Simulation summary

| compound | space group | system | functional | remark | result |
|---|---|---|---|---|---|
| IGZO (InGaZnO₄) | P2/m, #10 | vacancy-vacancy pair (V_Zn–V_Zn), Ga and Zn ordered in rows, charge -1, spin 1/2, about C1 symmetry, nucleus: Ga with 4 O at 1.83 to 1.88 Å, 3.96 Å from the atom with the most spin | r2SCAN on HSE06 geometries | the isotropic part lacks core polarization; in a test radical the isotropic part was over 25% off the all-electron value | Fermi contact term for ⁶⁹Ga 0.67 MHz; axial hyperfine coupling constant b of ⁶⁹Ga (with A∥ = a + 2b) 0.48 MHz |
| the reaction TiCpCl3* → TiCpCl2* + Cl* on Al-terminated Al3Ti(110) | - | - | harmonic transition-state theory on RPBE//rev-vdW-DF2 | - | base-10 logarithm of the forward reaction rate constant in s⁻¹ at 200 °C 5.9; base-10 logarithm of the forward reaction rate constant in s⁻¹ at 300 °C 7.0; base-10 logarithm of the forward reaction rate constant in s⁻¹ at 400 °C 7.8; log10 of the backward rate constant in site⁻¹ s⁻¹ at 300 °C and unit coverages 4.0; common logarithm of the reaction probability per molecule striking the surface from the gas at 300 °C -9.3 |
| methylated amorphous SiO2 (a model of SiOCH), with 2.8 Si-CH3 and 1.4 OH per nm² | - | reaction O-H* + Ru(EtCp)(dmpd) → O-Ru(EtCp)* + Hdmpd (Ru(EtCp)(dmpd) = (2,4-dimethylpentadienyl)(ethylcyclopentadienyl)ruthenium) at a full inhibitor layer of acetic acid (bound by AcOH + OH* → C2H3O2* + H2O; 0.7 per nm²), 1.45 nm² cell | ωB97M-V//r2SCAN+rVV10 | not checked against measurements; one patch of a glass that a learned potential made; the slab may have a lower form | reaction energy from the separated reactants to the adsorbed products 0.23 eV; reaction energy from the separated reactants to the separated products 1.56 eV |
| monoclinic (P21/c) ZrO2 | - | clamped to the polar phase's (101) plane at -3% biaxial strain, in its own lowest orientation | r2SCAN meta-GGA | not checked against measurements; the monoclinic phase is strongly distorted | average low-frequency dielectric constant at constant strain 25.4; static permittivity normal to the film (at fixed strain, with its long axis at about 45° to the film's normal, its twofold axis in the film's plane and the normal within its acute angle) 22.1; mean electronic dielectric constant 4.85; lowest principal static dielectric constant at constant strain 17.6; middle principal static relative permittivity at fixed strain 22.8; largest principal static ε_r at constant strain 35.6 |